DFT results

BaLa$_{2}$Ga$_{6}$ in P6/mmm by r²SCAN => quadrupole coupling size (La) 11.4 MHz, highest NQR line (La) 2.45 MHz, field gradient Vzz (Ga) -1.16 ×10²¹ V/m², field gradient's asymmetry (Ga) 0.91, quadrupole coupling size (Ga) 4.79 MHz, highest NQR line (Ga) 2.70 MHz